Calculated properties

With DFT-r2SCAN, we obtain for ZnCdS2 (P-4m2) a one-dimensional rms displacement of Cd atoms at 298 K of 0.121 angstrom, a one-dimensional rms displacement of Zn atoms at 298 K of 0.114 angstrom and a one-dimensional rms displacement of S atoms at 298 K of 0.104 angstrom.